Formula & Symmetry & Functional & Theoretical energy gap [eV] \\
\hline
ScAuAg & No. 129 & HSE06 & 0.00 \\
ordered BaSe0.25Te0.75 & No. 65 & AM05 & 2.02 \\